Computed values

AcAgOSe (P4/nmm, no. 129), (110) biaxial strain, ε_∥ = +1.5%, ε_⊥ = 0 / HISS / calculated E_g^dir: 2.304 eV
SrNiMn₂ (R3m, no. 160) / HSE (remark: not the ground state) / calculated band gap E_g: 0.00 eV
Li₂GeMoN₄ (I-4, no. 82), +1% biaxial strain parallel to (001) / HSE / calculated band gap E_g: 2.83 eV
Ca₃AgGa₂ (P4/mmm, no. 123) / MACE-MPA-0 (machine-learned potential) (remark: without LO-TO splitting) / highest Γ-point phonon frequency: 166 cm^-1